Simulation summary

At the r²SCAN+SOC level, MoReS2Te2 (No. 8) shows a calculated bandgap of 0.00 eV. At the DFT-HSE06 level, the (010) surface of HgGeSe (No. 11) (5.9 Å thick layer) shows a calculated bandgap of 1.19 eV. At the DFT-HSE06 level, the (11-20) surface of Li2UN2 (No. 164) (3.4 Å thick layer) (remark: doubtful) shows a calculated bandgap of 0.32 eV. According to HSE03, orthorhombic calcium zirconate has a calculated bandgap of 5.42 eV.